Crystal & Space group & Case & Theory & Result \\
\hline
Mg$_5$Zn$_2$O$_7$ & R$\bar{3}$m, no. 166 & +4.5% uniaxial deformation along [11$\bar{2}$0] & PBEsol & energy relative to the unstrained cell 14.15 meV/atom; uniaxial stress, positive in tension 10.46 GPa \\
ScIn3O6 & R3 & -3% uniaxial strain along [0001] & LAK & computed smallest direct gap 3.186 eV \\